{"compound": "amorphous InGaZnO4", "system": "O atom (bonded to 2 In, 1 Ga and 1 Zn; 3.82 Å from the defect) at interstitial H (charge -1; as a hydroxyl; nearest metals Ga at 2.5 Å, In at 2.6 Å, Zn at 2.8 Å, Zn at 2.9 Å and In at 3.1 Å)", "method": "HSE06 on r2SCAN geometries", "remark": "such values missed their lab check; a learned potential made the glass; it may ionize in a larger cell; metals trap two of the electrons, and in HSE06 such forms are almost never as stable as charge +1", "¹⁷O QCC (C_Q) [MHz]": -2.78}